## monoclinic Lu2O6W in P2/c, #13
r2SCAN results
highest polar LO phonon frequency: 862 cm-1

## trigonal InO6TeY in P-31c, #163
r2SCAN results
highest polar LO phonon frequency: 726 cm-1

## rhombohedral AlBi2FeO6 in R3, #146
r2SCAN+U and HSE06 results
highest polar LO phonon frequency: 707 cm-1

## orthorhombic zirconium sulfate (Zr(SO4)2) in Pnma, #62
r2SCAN results
highest polar LO phonon frequency: 1359 cm-1

## orthorhombic AgCuS3Zr in Cmcm, #63
r2SCAN results
highest polar LO phonon frequency: 334 cm-1

## monoclinic O5TeZn2 in C2/c, #15
r2SCAN results
highest polar LO phonon frequency: 779 cm-1

## stillwellite-type strontium borophosphate
r2SCAN results
highest polar LO phonon frequency: 1269 cm-1

## rhombohedral F6MnSn in R-3, #148
r2SCAN+U and HSE06 results
highest polar LO phonon frequency: 634 cm-1

## tetragonal GeO5Sr3 in P4/ncc, #130
r2SCAN results
highest polar LO phonon frequency: 805 cm-1

## tetragonal CrHfNbO6 in P42nm, #102
r2SCAN+U and HSE06 results
highest polar LO phonon frequency: 794 cm-1

## hexagonal Cl9Cs3Mo2 in P63/mmc, #194
r2SCAN+U+rVV10 and HSE06 results
highest polar LO phonon frequency: 340 cm-1

## rhombohedral Ba3LaO6Rh in R-3c, #167
r2SCAN results
highest polar LO phonon frequency: 531 cm-1

## orthorhombic PSbSr3 in Pnma, #62
r2SCAN and r2SCAN+rVV10 results
highest polar LO phonon frequency: 283 cm-1

## trigonal BaO8P2Sn in P-3, #147
r2SCAN results
highest polar LO phonon frequency: 1179 cm-1

## tetragonal BaFO2Sc in P4/mmm, #123
r2SCAN results
highest polar LO phonon frequency: 655 cm-1

## rhombohedral CaO12Pd2Sr7 in R32, #155
r2SCAN results
highest polar LO phonon frequency: 585 cm-1